Task: estimate the r²SCAN+rVV10 result for ZnGa2SnN4 (Pc).
Answer: magnetic moment 0.00 μ_B/atom